Computed values

According to DFT (r2SCAN), an In atom (bonded to 5 O; 3.61 Å from the defect) at interstitial H (charge +1; as a hydroxyl; nearest metals Ga at 2.5 Å, Zn at 2.5 Å, Zn at 2.9 Å, In at 3.1 Å and In at 3.4 Å) in low-density a-InGaZnO4 model with ρ = 5.24 g·cm⁻³ (remark: not checked against measurements; a learned potential made the glass; without the cell's charged background, about 0.2 eV higher per unit of positive charge; with the core hole its sign may differ) has an initial-state In 1s binding energy relative to the average for indium in the defect-free film of -0.23 eV and an initial-state In 1s core-level binding energy shift relative to the same atom in the defect-free structure of 0.16 eV.